DFT results

formula; space group; system; functional; remark; midgap formation energy [eV]
Ruddlesden-Popper SrLa2Al2O7; I4/mmm; O vacancy, site 2b at 0 0 0.5, in the growth that favours it most; r2SCAN with HSE06 band edges; further charges may be stable; -1.88
Ba2Ca(BO3)2; C2/m; barium-site vacancy (V_Ba), at the chemical potential limit most favorable to the defect; r2SCAN with HSE06 band edges; further charges may be stable; -0.40
Cu2AlBSe4; I-4; aluminum antisite on the boron site (Al_B), at the chemical potential limit most favorable to the defect; r2SCAN with HSE06 band edges; -; 0.05
LiGeBO4; I-4; interstitial hydrogen (H_i), at the chemical potential limit most favorable to the defect; r2SCAN with HSE06 band edges; -; 1.18